According to DFT (PBEsol), In3VO7 (R3m) (-2% biaxial strain in the (0001) plane) has an energy relative to the unstrained structure of 2.655 meV/atom and a ⟨σ_∥⟩ (tension positive) of -1.328 GPa. At the rMGGAC level, HgMoO4 (P2/c) shows an absorption edge at α = 10 μm⁻¹ of 3.080 eV, an optical reflectivity at a wavelength of 589 nm of 21.14 %, an index of refraction n for 589 nm light of 2.702, an extinction coefficient at 589 nm of 0.000, an index of refraction n for 193 nm light of 1.705 and an extinction coefficient at 193 nm of 1.159. At the PET-OMat-S (machine-learned potential) level, Co3CuAl4 (P2/m) shows a bulk modulus K of 149 GPa. According to r2SCAN meta-GGA, NbMoO5 (Pmma) has a volume per atom of 12.3 Å³ per atom.